Computed values

formula	system	method	remark	log10 of the net rate per site in s⁻¹, ignoring competing reactions (150 °C)	log10 of the net rate per site in s⁻¹, ignoring competing reactions (250 °C)	log10 of the net rate per site in s⁻¹, ignoring competing reactions (350 °C)
amorphous SiO2 with 4.1 OH per nm²	reaction O-[C5H13O2Si]* + HfCl4 → O-HfCl3* + [C5H13O2Si]Cl at a full inhibitor layer of trimethoxy(propyl)silane (bound by Si(nPr)(OMe)3 + H* → SiC5H13O2* + CH4O; 2.8 per nm²), 1.45 nm² cell, gas at 10 Pa	transition-state theory on HSE06-D3(BJ)//r2SCAN+rVV10	not checked against measurements; one patch of a glass that a learned potential made; the slab has a lower form; with estimated vibrations	-24.1	-19.9	-17.0